HSE06-D3(BJ)//r2SCAN+rVV10 gives the reaction Al* + 3 F* + HNMe2(g) → AlF2(NMe2)(g) + HF(g) at the added Al atom (originally bonded to 5 F) on α-AlF3(01-12) with one added AlF3 unit (1.92 nm² cell) (remark: r2SCAN+rVV10 missed its lab check on which materials etch) an overall energy of reaction per atom etched of 4.02 eV.